| Formula | Symmetry | Functional | E_form [eV per atom] | experimental value |
|---|---|---|---|---|
| Co2TcO6 | P-31m | r²SCAN | -1.4 | - |
| LaAg2AlS4 | I-42m | r²SCAN | -1.2 | - |
| Ti2CuH2 | I4/mmm | r²SCAN | -0.3 | - |
| ScTeCl | C2/m | r2SCAN+rVV10 | -1.9 | - |
| Nd4As5Te3 | Pm | r2SCAN+rVV10 | -1.3 | - |
| NaTlTe2 | P-6m2 | r2SCAN+rVV10 | -0.5 | - |
| LiRhBeAl | F-43m | GGA-PBE | -0.5 | - |
| W2Te3O15 | R-3c | r²SCAN | -1.5 | - |
| Li3SbS3 | R3m | HSE | -1.0 | - |
| SrHfO3 | Cmcm | GGA-PBE | -3.2 | SrHfO3 (monoclinic): formation enthalpy -1827 kJ/mol |
| M-YNbO4 | - | r²SCAN | -3.5 | - |
| BaAgHTe | P3m1 | HSE | -0.9 | - |
| AgHgSbI6 | R3 | r2SCAN+rVV10 | -0.3 | - |
| Sm2TlGe2 | P4/mbm | r²SCAN | -0.8 | - |
| Hf3N4 | R-3m | r2SCAN+rVV10 | -1.9 | - |
| LaRu3Si2 | P6/mmm | r²SCAN | -0.7 | - |
| Sb2O3 | P-3c1 | r2SCAN+rVV10 | -1.3 | Sb2O3 (phase not stated): formation enthalpy -699.2 kJ/mol (298 K) |
| LiZnSi | P-6m2 | r2SCAN+rVV10 | -0.2 | - |
| Hg3GeF6 | R-3 | rev-vdW-DF2 | -1.8 | - |
| Mg3Pd3Sn2Ge | Imm2 | r²SCAN | -0.5 | - |
| CsI3Br3 | P1 | r2SCAN+rVV10 | -0.6 | - |
| cubic perovskite BaNbO3 | Pm-3m | r²SCAN | -3.1 | - |
| YPtI | R-3m | r2SCAN+rVV10 | -1.3 | - |
| Mn3Pt | P-4m2 | r²SCAN | -0.5 | - |